Sc-Rh-Pt-Ga compound Sc3RhPt2Ga3 in P-62m by r2SCAN → energy of formation -1.09 eV/atom
SrV3(BO3)4 in P1 by HSE06 → calculated band gap 1.02 eV
pyrite-type PdN2 by HSE06 → calculated least direct gap 0.20 eV, calculated band gap with spin-orbit coupling 0.18 eV, calculated least direct gap with spin-orbit coupling 0.18 eV
La-Ni-Pt-Ga compound La2Ni3PtGa4 in P-4m2 by r2SCAN → states at the Fermi level 0.67 per eV per atom